{"compound": "ZnMoF₆", "space_group": "C2/m", "system": "2D form, 1 layer thick", "method": "r2SCAN+rVV10", "electron affinity [eV]": 6.00}
{"compound": "ScBi₄SbTe₉", "space_group": "Cm", "system": "2D form, 1 layer thick", "method": "LDA", "remark": "doubtful", "electron affinity [eV]": 4.46}